Calculated properties

| Compound | Space group | Case | Theory | Remark | Theoretical band gap [eV] |
|---|---|---|---|---|---|
| C2 Co1 Sc1 | P4/nmm, No. 129 | (1 0 0)-oriented surface, 5.0 Å thin film | HISS | - | 0.00 |
| I6 Rb2 Ru1 | Fm3̄m, No. 225 | - | HSE06 | doubtful: the run may have ended in a false, metastable or unconverged electronic or spin state | 0.78 |